Simulation summary

SOGGA run on HfSiTi (space group Fmmm) finished: density of states within about 0.2 eV of the Fermi level = 0.498 states/eV per atom